First-principles data

## amorphous InGaZnO4 of low density (4.75 g/cm³), Ga atom (bonded to 4 O at 1.80 to 1.89 Å), defect-free, quenched sample 6
LAK on r²SCAN geometries results
remark: such values missed their lab check; a learned potential made the glass
C_Q(⁷¹Ga): -21.3 MHz

## amorphous form of Ga₂O₃, Ga atom (bonded to 5 O; 3.59 Å from the defect) at an O vacancy holding one H (charge -1; as H on metal; the missing O was bonded to 3 Ga; nearest metals Ga at 1.6 Å, Ga at 1.9 Å, Ga at 2.4 Å, Ga at 3.2 Å and Ga at 3.5 Å)
r2SCAN meta-GGA results
remark: such values missed their lab check; a learned potential made the glass; metals trap two of the electrons, and in HSE06 such forms are almost never as stable as charge +1
C_Q(⁷¹Ga): -28.4 MHz
quadrupole asymmetry parameter η: 0.38